Computed values

r2SCAN ΔSCF gives a Zn atom (with a share of the trapped electrons; neighbours O at 1.99, 2.00 and 2.04 Å; nearest metal Zn at 2.35 Å; 2.98 Å from the defect) at an O vacancy holding one H (charge -1; as H on metal; the missing O was bonded to 1 In, 2 Ga and 1 Zn; nearest metals Ga at 1.9 Å, Ga at 2.2 Å, In at 2.3 Å, Ga at 2.9 Å and Zn at 3.0 Å) in amorphous InGaZnO4 with a low mass density of 4.75 g cm⁻³ (remark: not checked against measurements; a learned potential made the glass; metals trap two of the electrons, and in HSE06 such forms are almost never as stable as charge +1; without the cell's charged background, about 0.2 eV higher per unit of positive charge) a Zn 2p BE shift vs. mean Zn BE of the defect-free film of -0.19 eV.